{"formula": "PdBa2O2Cl2", "sg": "I4/mmm", "xc": "HSEsol", "theoretical band gap [eV]": 0.52}
{"formula": "GaMgLi2", "sg": "F-43m", "xc": "r2SCAN meta-GGA", "ρ_calc [g/cm^3]": 2.62, "energy above the convex hull of competing phases [meV per atom]": 6, "atomisation energy per atom [eV per atom]": 2.18, "density of states at the Fermi energy [per eV per atom]": 0.28}
{"formula": "Ag2SnTe2", "sg": "P2/c", "xc": "r²SCAN+rVV10", "ρ_calc [g/cm^3]": 7.20, "energy above the convex hull of competing phases [meV per atom]": 31, "atomisation energy per atom [eV per atom]": 3.10}
{"formula": "FeCuKSe2", "sg": "I-4m2", "xc": "r2SCAN meta-GGA", "atomic volume [Å³/atom]": 22.3}
{"formula": "BePdLu", "sg": "P6_3/mmc", "xc": "r2SCAN meta-GGA", "ρ_calc [g/cm^3]": 9.38, "energy above the convex hull of competing phases [meV per atom]": 118, "atomisation energy per atom [eV per atom]": 4.64, "density of states at the Fermi energy [per eV per atom]": 0.57}
{"formula": "Dy2SeS2", "sg": "P-3m1", "xc": "r2SCAN meta-GGA", "atomic volume [Å³/atom]": 24.4}
{"formula": "Cs2LiAlF6", "sg": "Fm-3m", "xc": "HSE06 hybrid DFT", "net magnetization [Bohr magnetons per atom]": 0.00}
{"formula": "ReCaO3", "sg": "Pnma", "case": "transition: Néel", "xc": "r²SCAN linear response, mean field", "mean-field T_N from linear-response exchange constants [K]": 1064}
{"formula": "CaUF6", "sg": "P42/m", "xc": "r²SCAN+U", "remark": "the magnetic order is undecided", "net magnetization [Bohr magnetons per atom]": 0.00}
{"formula": "Na2CrCl4", "sg": "C2/c", "xc": "r²SCAN+U+rVV10", "largest local moment [μ_B]": 3.36, "volume magnetization μ0M [T]": 0.00, "min(E_non-FM) − EFM [meV per magnetic atom]": -44}
{"formula": "Co4MnTh", "sg": "P6_3mc", "xc": "r2SCAN meta-GGA", "largest local moment [μ_B]": 3.95, "volume magnetization μ0M [T]": 1.31, "absolute spin polarisation at the Fermi level [%]": 38, "min(E_non-FM) − EFM [meV per magnetic atom]": 66}
{"formula": "InLiCs2F6", "sg": "Fm-3m", "xc": "r2SCAN meta-GGA", "formation energy per atom [eV per atom]": -3.00}